Task: estimate the PBEsol result for a neutral Sr vacancy (next to 4 S and 2 Se) in Sr5SSe4 (space group I4/mmm) (30-atom cell, from the pure elements).
Answer: E_form 7.2 eV

Q: What does PET-OMAD-S (machine-learned potential) give for a neutral scandium vacancy defect (VSc) in cubic Zn4PdSc (space group F-43m) (24-site supercell, all Δμ = 0 relative to the elemental phases)?
A: The E_form is 1.8 eV.

Q: What does PBEsol give for a neutral cobalt-on-iron antisite defect (CoFe) (next to 4 Fe, 4 Mn and 4 Ni) in monoclinic Ni2CoFe4Mn (space group P2/m) (32-site supercell, all Δμ = 0 relative to the elemental phases) (remark: doubtful)?
A: The E_form is 0.1 eV.

Task: estimate the HSE06 result for a neutral tellurium-on-selenium antisite defect (TeSe) in monoclinic Ge6S3SeTe2 (space group Pm) (48-site supercell, all Δμ = 0 relative to the elemental phases) (remark: doubtful: it includes the strain energy of another functional's geometry).
Answer: E_form 0.5 eV

Q: What does PET-OMat-S (machine-learned potential) give for a neutral titanium-on-niobium antisite defect (TiNb) (next to 2 Cu, 8 Nb and 4 Ti) in tetragonal CuNb2Ti (space group P4mm) (32-site supercell, all Δμ = 0 relative to the elemental phases)?
A: The E_form is 0.1 eV.

Q: What does PBEsol give for a neutral yttrium-on-indium antisite defect (YIn) in rhombohedral InY2P (space group R-3m) (28-site supercell, all Δμ = 0 relative to the elemental phases)?
A: The E_form is 1.7 eV.

Q: What does BEEF-vdW give for a neutral In vacancy (site 2 of 6) in In6P2As3Sb (space group P3m1) (36-atom cell, from the pure elements) (remark: doubtful: it includes the strain energy of another functional's geometry)?
A: The E_form is 1.4 eV.

Task: estimate the LDA result for a neutral potassium interstitial (K_{i}) in trigonal Ag3NaK2C6N6 (space group P-31m) (54-site supercell, all Δμ = 0 relative to the elemental phases) (remark: doubtful: it includes the strain energy of another functional's geometry).
Answer: E_form -1.4 eV

Q: What does PET-OMat-S (machine-learned potential) give for a neutral Ge-on-Ca antisite in Ca3AuAl3Ge2 (space group P31m) (27-atom cell, from the pure elements)?
A: The E_form is 2.2 eV.

Q: What does HSE06 give for a neutral lithium interstitial defect (Li_{i}) in orthorhombic In4As3Sb (space group Pmm2) (32-site supercell, all Δμ = 0 relative to the elemental phases) (remark: doubtful: it includes the strain energy of another functional's geometry)?
A: The E_form is -0.1 eV.

Q: What does HSE06 give for a neutral antimony vacancy defect (VSb) (site 6 of 7) in monoclinic GaIn7AsSb7 (space group Cm) (48-site supercell, all Δμ = 0 relative to the elemental phases) (remark: doubtful: it includes the strain energy of another functional's geometry)?
A: The E_form is 3.2 eV.

Task: estimate the PBEsol result for a neutral Zn-on-In antisite in Rh2ZnIn2 (space group P4/mbm) (30-atom cell, from the pure elements).
Answer: E_form 0.3 eV